Calculated properties

| Compound | Space group | Theory | Incompressibility [GPa] |
|---|---|---|---|
| rhombohedral intermetallic SrAg2Al | #166 | PET-MAD-S 1.6 (machine-learned potential) | 45 |